First-principles data

self-trapped holes (a peroxide at charge +2) in amorphous In-Zn oxide (In:Zn = 2:1) (on atoms within a few Å of an O site at the top of the valence band, originally bonded to Zn at 1.88 Å, Zn at 1.90 Å, In at 2.05 Å, Fermi level at the conduction band minimum, against the perfect film) was studied in HSE06 (relaxed in HSE06) (remark: a learned potential made the glass; not checked against measurements, and a related check on crystals missed; one site in one model; includes a lasting rearrangement of the glass; a lower form of another sort isn't counted), where its E_f (q = +1) equals 1.56 eV.